Calculated properties

When an O atom (bonded to 3 In and 1 Zn; 2.92 Å from the defect) at interstitial H (charge +1; as a hydroxyl; nearest metals In at 2.4 Å, In at 2.6 Å, Ga at 3.0 Å, In at 3.1 Å and In at 3.3 Å) in amorphous multicomponent oxide with In, Ga and Zn cations in a mole ratio of 3:2:1 is calculated with DFT (r2SCAN) (remark: such values missed their lab check; a learned potential made the glass), the nuclear quadrupole coupling constant C_Q of ¹⁷O is 1.74 MHz and the η (EFG) is 0.88.